Simulation summary

DFT-r2SCAN run on amorphous multicomponent oxide with In, Ga and Zn cations in a mole ratio of 4:1:1, O atom (bonded to 3 In and 1 Ga; 3.56 Å from the defect) at interstitial H (charge +1; as a hydroxyl; nearest metals In at 2.5 Å, In at 2.5 Å, In at 2.8 Å, In at 3.0 Å and In at 3.3 Å) (remark: such values missed their lab check; a learned potential made the glass) finished: C_Q(¹⁷O) = -2.82 MHz, EFG tensor asymmetry = 0.47
DFT-r2SCAN run on amorphous ternary oxide containing gallium and zinc in a mole ratio of 1 to 5, O atom (bonded to 1 Ga and 3 Zn; 3.02 Å from the defect) at an O vacancy holding one H (charge +1; as H on metal; the missing O was bonded to 1 Ga and 2 Zn; nearest metals Ga at 1.7 Å, Zn at 1.9 Å, Zn at 2.1 Å, Ga at 3.2 Å and Zn at 3.2 Å) (remark: such values missed their lab check; a learned potential made the glass) finished: C_Q(¹⁷O) = 3.22 MHz, EFG tensor asymmetry = 0.79
HSE06-D3(BJ)//r²SCAN+rVV10 run on amorphous SiO2 with 1.4 free OH per nm², etch step (*O)3Si(OH) + HF(g) + NH3(g) → (*O)2SiF(OH) + *OH + NH3(g) (HF breaking the Si-O back bond, with NH3 as the proton's relay), at the Si that starts bonded to O at 1.62, O at 1.63, O at 1.65 and O at 1.66 Å, whose 1.66 Å bond breaks, 1.45 nm² cell (remark: not checked against measurements; one patch of a glass that a learned potential made; one site of one small amorphous model; other bonds change too; the surface is metastable, as it has a lower form) finished: relative energy of the separated products (separated reactants = 0) = -2.00 eV, energy required to desorb the volatile reaction product = 0.77 eV
DFT-r2SCAN run on Si₂CN₄ in Aea2, Gd replacing C finished: r_min(Gd–N), charge state q = 0 = 2.06 Å, Gd off-site displacement, q = 0 = 1.78 Å, r_min(Gd–N), charge state q = -1 = 2.04 Å, Gd off-site displacement, q = -1 = 1.88 Å
r²SCAN+rVV10 run on regular Ga-O bond near the interface of amorphous SiO₂ on β-Ga₂O₃(2̄01), 0.0 Å into the β-Ga2O3 from interface 1, total charge 0, reaction: Ga-O + HF → Ga-F + H-O (remark: one path at one site in one model; a route with other bond changes is lower; may include a change elsewhere in the stack; not checked against measurements) finished: E_a (forward) = 1.07 eV, backward barrier = 0.96 eV
DFT-r2SCAN run on Ta in P4₂/mnm, vacancy-trapped hydrogen, the lowest of the inequivalent Ta sites, H next to 4 Ta, including the vacancy's formation, H taken from H2 gas (remark: not checked against measurements) finished: heat of solution without zero-point correction = 2.32 eV, E_sol (with ZPE) = 2.36 eV
HISS run on AlN, Be replacing Al adjacent to interstitial H, net spin 1 μB at charge -1 and 0 μB at charge -2 (remark: one charge is never the lowest (negative U); the pair isn't bound at some charges; from an extrapolated curve; such barriers missed their lab check, and real ones can be far lower) finished: classical hole trapping barrier from configuration-coordinate potential energy curves, defect charge -2 before capture = 1.38 eV
DFT-PBEsol run on Mg-Ge codoped zincblende AlN with 4.17% and 4.17% of the cations replaced, respectively, stress-free, one quasi-random Al44Mg2Ge2N48 cell (remark: not checked against measurements) finished: cell length a = 4.392 Å
r²SCAN+rVV10 run on W(CO)₆ at the mono-H-terminated Si(110) surface, one H per topmost Si, coverage 0.80 per nm², intact finished: sum of the net atomic Bader charges over the adsorbate = -0.03 e, vacuum energy level shift on adsorption = -0.04 eV
HSE06 on r²SCAN geometries run on amorphous ternary oxide containing indium and zinc in a mole ratio of 1 to 2, O atom (bonded to 2 In and 2 Zn; 3.42 Å from the defect) at an O vacancy with one H 2.5 Å away (charge -1; as H on metal; the missing O was bonded to 1 In and 3 Zn; the metals nearest to the vacant site are In at 1.6 Å, Zn at 1.8 Å, Zn at 1.8 Å, Zn at 2.1 Å and In at 3.4 Å) (remark: such values missed their lab check; a learned potential made the glass; it may ionize in a larger cell; metals trap two of the electrons, and in HSE06 such forms are almost never as stable as charge +1) finished: C_Q(¹⁷O) = 1.98 MHz
harmonic transition-state theory on r²SCAN+rVV10//rev-vdW-DF2 run on the reaction RhCl(CO)2* → RhCl(CO)* + CO* on Rh(211) precovered with 3.7 Si per nm², 1.07 nm² cell (remark: the same calculation in rev-vdW-DF2 missed its lab check on clean surfaces' barriers; a bond is so stretched that an adsorbate may be little more than its pieces; a ligand is bound by another atom than usual; an adsorbed state may be short-lived; it may split as it lands; the slab's lower magnetic state isn't used; may be too fast, as any rise to the separated fragments isn't counted) finished: log10(k_1/s⁻¹), forward step, T = 200 °C = 11.9, log10(k_1/s⁻¹), forward step, T = 300 °C = 12.0, log10(k_1/s⁻¹), forward step, T = 400 °C = 12.1
ωB97X-D3(BJ) run on gaseous Sn(dmae)2⁺, doublet, cation of: bis(2-dimethylaminoethoxo)tin finished: distance from the tin centre to a ligand oxygen atom = 1.975 Å, distance from the tin centre to a ligand nitrogen atom = 2.291 Å, N–Sn–N angle = 166 °, smallest N–Sn–O bond angle = 82 °, θ_max(N–Sn–O) = 90 °, O–Sn–O angle = 108 °
DFT-PBEsol run on NiAl in Pm3̄m, under a constant hydrostatic tension of 2 GPa, in tension along [100], other stresses relaxed, stress and strain counted from the hydrostatic state (remark: past the first instability in r2SCAN) finished: true tensile stress at 40% strain = 30.8 GPa, true tensile stress at 42.5% strain = 33.1 GPa, true tensile stress at 45% strain = 35.2 GPa, true tensile stress at 47.5% strain = 36.9 GPa, true tensile stress at 50% strain = 38.3 GPa, true tensile stress at 52.5% strain = 39.3 GPa
rev-vdW-DF2 run on reaction Ir(C2H4)2Cp(g) + 9/8 NH3(g) → Ir(s) + 7/8 CpH(g) + 7/4 C2H4(g) + 9/8 HCN(g) + 3/2 H2(g) (remark: this method missed its lab check, putting depositions too far uphill) finished: ΔE_el for the reaction = 2.19 eV, reaction free energy at 200 °C with each gas at 1 bar = -0.50 eV, reaction free energy at 300 °C with each gas at 1 bar = -0.96 eV, reaction free energy at 400 °C with each gas at 1 bar = -1.42 eV
binary-encounter-Bethe (BEB) theory on G0W0 levels//ωB97X-D3(BJ) run on gaseous BMe, name: methylboron (remark: not checked against measurements) finished: 10 eV total electron ionisation (EI) cross-section = 0.223 Å², 12 eV total electron ionisation (EI) cross-section = 0.627 Å², 15 eV total electron ionisation (EI) cross-section = 1.13 Å², 20 eV total electron ionisation (EI) cross-section = 2.38 Å², 30 eV total electron ionisation (EI) cross-section = 4.07 Å², 50 eV total electron ionisation (EI) cross-section = 5.29 Å²
DFT-r2SCAN run on CuAu-I ordered InGaAs2 in P-4m2, S on As's site next to a vacancy of In, In and Ga in alternate (001) planes (the real alloy is mostly random), charge -2 finished: Q_As (Bader, single atom at r = 2.8 Å from the defect centre) = -0.52 e, ⟨q_Bader⟩ over 2 As atoms at 3.0 Å from the defect centre = -0.52 e, ⟨q_Bader⟩ over 2 Ga atoms at 3.1 Å from the defect centre = 0.79 e, Q_In (Bader, single atom at r = 3.1 Å from the defect centre) = 0.81 e, ⟨q_Bader⟩ over 2 As atoms at 4.1 Å from the defect centre = -0.70 e, ⟨q_Bader⟩ over 2 Ga atoms at 4.2 Å from the defect centre = 0.64 e
DFT-r2SCAN run on amorphous multicomponent oxide with In, Ga and Zn cations in a mole ratio of 2:1:2, Ga atom (neighbours O at 1.83, 1.87 and 1.88 Å; H at 1.61 Å; nearest metal In at 3.01 Å; 1.61 Å from the defect) at an O vacancy holding one H (charge 0; as H on metal; the missing O was bonded to 2 Ga and 1 Zn; nearest metals Ga at 1.7 Å, Zn at 1.9 Å, Ga at 2.3 Å, Zn at 3.0 Å and In at 3.4 Å) (remark: not checked against measurements; a learned potential made the glass; it may ionize in a larger cell; this method's Ga and In couplings were 30 to 70% too small in two measured radicals; the isotropic part lacks core polarization; this form is never the stable one in HSE06) finished: ⁶⁹Ga isotropic hyperfine coupling constant = -22.5 MHz, principal hyperfine parameter A_ii(⁶⁹Ga), smallest by absolute value = -9.2 MHz, ⁶⁹Ga HFC tensor principal value of intermediate magnitude = -28.0 MHz, principal ⁶⁹Ga HFCC (largest in magnitude) = -30.3 MHz
ωB97M-V//r²SCAN+rVV10 run on ZnF₂(110) surface, ligand transfer F* + BBr3 → Br* + BFBr2, which hands Br to a top Zn atom (originally bonded to 5 F), 1.65 nm² cell (remark: not checked against measurements) finished: adsorption energy before reaction (negative if bound) = -1.52 eV, final-state energy before desorption, relative to the separated reactants = -1.32 eV, energy of the separated products relative to the separated reactants, in the most stable surface configuration found = -1.16 eV
DFT-r2SCAN run on baddeleyite-type HfO₂, Si replacing Hf adjacent to the O vacancy, on the O site with 3 Hf neighbours at a mean 2.08 Å, net spin 0 μB at charge 0 and 1 μB at charge -1 (remark: one vibration describes it poorly; such values missed their lab check) finished: Huang–Rhys factor in charge state 0, starting from the geometry of charge state -1 = 20, effective phonon energy ħΩ in charge state 0, along the 0/-1 configuration coordinate = 47 meV, effective phonon energy ħΩ in charge state -1, along the 0/-1 configuration coordinate = 25 meV
RPBE//rev-vdW-DF2 run on CO* on Al-terminated Ni₂Al₃(101̄1) (remark: the same calculation in rev-vdW-DF2 missed its lab check) finished: adsorption energy E_ads (negative = bound) = -0.75 eV, formation energy referenced to gas-phase CH₄, H₂O and H₂ = 1.97 eV
LC-ωPBE-D3(BJ)/SMD//B3LYP-D4 run on aqueous-phase reaction Ge(SiH₃)₃-OH + OH⁻ breaking the Ge-O bond (cluster model of SiGe), 3 further explicit waters, etchant at 1 mol/L, associative path (remark: this method missed its lab check; the change with temperature is unreliable) finished: log10 of the per-bond transition state theory rate in s⁻¹ at 80 °C in 1 M etchant = 6.4
PBEsol on HSE06 geometries run on cubic Y2O3 in Ia-3, Ge on Y's site next to Hf on Y's site, charge -1, spin 1/2, on the Y site with 6 O at a mean 2.28 Å and the Y site with 6 O at a mean 2.28 Å, about C1 symmetry, nucleus: Ge with 2 O at 1.91 to 1.95 Å, part of the defect and with the most spin finished: ⁷³Ge NQCC (eQV_zz/h) = 36.9 MHz, Voronoi spin population of the atom = 0.495 electrons
r²SCAN+rVV10 + transition-state theory with a kT/h prefactor run on V_O near the interface of orthorhombic Hf₀.₅Zr₀.₅O₂ with its (100) face on amorphous SiO₂, 1.8 Å into the amorphous SiO2 from interface 1, total charge 0, reaction: Si-Si + HF → Si-F + H-Si (remark: one path at one site in one model; an end point may not be fully relaxed; may include a change elsewhere in the stack; not checked against measurements) finished: order of magnitude, log10(k/s⁻¹), of the forward rate with zero-point vibrational energy correction at 125 °C = -6.7, order of magnitude, log10(k/s⁻¹), of the forward rate with zero-point vibrational energy correction at 400 °C = 1.6
r²SCAN+rVV10 on r²SCAN geometries run on CoSi₂ in Fm3̄m, brittle cleavage along a (111) sheet of Fe solutes occupying Co lattice sites, fluorite-type structure, 2.05 Fe per nm² or 1 per 4 primitive cells of the plane, neutral cell, cut between atomic planes 1.53 Å apart, with Si outermost on both sides (remark: not checked against measurements) finished: change in relaxed cleavage energy per iron atom (energy of segregation from the crystal to the cleaved surface, negative means embrittlement) = -0.13 eV, relative shift of the relaxed separation work from the pure-crystal value = -1.1 %, relaxed work of separation W_sep (both surfaces combined) = 3.80 J/m²
r²SCAN on r²SCAN+rVV10 geometries run on bare monoclinic ZrO2(-111), O atom (bonded to O, and to O of the surface) of intact adsorbed O3, coverage 0.75 per nm² (remark: less sure, as electrons probably drifted into a level that the hole pulls down) finished: QTAIM charge of O in the presence of the core hole, including the hole's charge = 0.05 e, Bader electron gain ΔN of the adsorbate in response to core ionization (overestimates the transferred charge) = 0.61
DFT-r2SCAN run on diffusion of the pair of substitutional Ge and a vacancy on Al sites in bulk CsCl-type IrAl (remark: not checked against measurements) finished: migration energy (E_m) = 2.62 eV
PBEsol on r²SCAN+rVV10 geometries run on free-standing Hf₀.₅Zr₀.₅O₂ slab (parent phase: tetragonal P42/nmc, orientation: (101), cation layers: 6), indexed on a 3.6 × 3.6 × 5.2 Å cell, Hf and Zr in alternate planes, bare, doped with 1 Zn for Hf and 1 O vacancy per 45 Å² cell, dopants in the second cation layer (remark: not checked against measurements; the doped film is only metastable) finished: dissolution energy of wurtzite ZnO in the host, releasing monoclinic HfO₂ = 0.462 eV per Zn, doping-induced change in the vacuum level difference (dopant-side surface minus opposite surface) = -0.84 eV
DFT-HSE06 run on α-Al2O3 in R-3c, Mo on Al's site, charge 0, spin 3/2, about C3 symmetry, nucleus: O with 3 Al at 1.84 to 2.02 Å and 1 Mo at 2.08 Å, 2.08 Å from the atom with the most spin, mean of 3 alike finished: Fermi contact hyperfine coupling a_iso of ¹⁷O = -0.56 MHz, anisotropic ¹⁷O hyperfine coupling constant b (A∥ = a + 2b) = 1.54 MHz, ¹⁷O nuclear quadrupole coupling e²Qq/h = 2.44 MHz, asymmetry parameter of the electric-field-gradient (EFG) tensor = 0.47, Voronoi spin population of the atom = 0.069 electrons, N_p↑ − N_p↓ in the atom's PAW sphere = 0.018 electrons
ωB97M-V/SMD//B3LYP-D4 with no outer waters run on [Te(C₂H₃O₂)(OH)₃(H₂O)] in water, distorted square pyramidal, singlet, ligand bound by 1 carboxyl O; ligand, in any protonation state: acetate finished: Te-O(carboxyl) bond order (Wiberg) = 0.26, Te–OH Wiberg bond index (min) = 0.69, largest Wiberg index between tellurium and any coordinated OH⁻ = 0.80, WBI(Te–OH₂) = 0.10
DFT (LDA) run on polar Pca2₁ phase of Hf₀.₅Zr₀.₅O₂ with 3.12 cat.% Ba and 3.12 cat.% W, stress-free, one quasi-random Hf15Zr15BaWO64 cell, single domain, axis 1 the long one and 3 along the polarization as counted from fluorite (remark: not checked against measurements) finished: piezoelectric stress coefficient e33 = -1.87 C/m², piezoelectric stress coefficient e31 = -1.81 C/m², piezoelectric stress coefficient e32 = -1.57 C/m², piezoelectric stress coefficient e15 = -0.21 C/m², piezoelectric stress coefficient e24 = 0.80 C/m²
DFT-PBEsol run on Ag impurity at the (112̄2) symmetric tilt boundary with [11̄00] tilt axis in hexagonal close-packed Ru, one solute atom per 0.95 nm² (remark: the same calculation in r2SCAN missed its lab check) finished: min E_seg vs. substitutional solute in bulk Ru (E_seg < 0: segregation favored) = -0.45 eV
PBEsol ΔSCF on r²SCAN geometries run on ZrSiO₄ in I4₁/amd, La replacing Zr adjacent to P replacing Si, charge -2, atom: Si with 4 O at 1.67 to 1.71 Å and 1 P at 2.30 Å, 2.3 Å from the defect (remark: such values missed their lab check; the frozen core may make Si's shifts 10 to 20% too large) finished: Si 2p BE shift vs. pristine crystal = -0.69 eV